MS-PBEl gives the (0 1 0) surface plane of monoclinic Ir1 Sn1 Te4 in #12 (8.2 Å thick) an electronic DOS in a window of about ±0.2 eV centered on the Fermi energy of 0.515 states/eV per atom.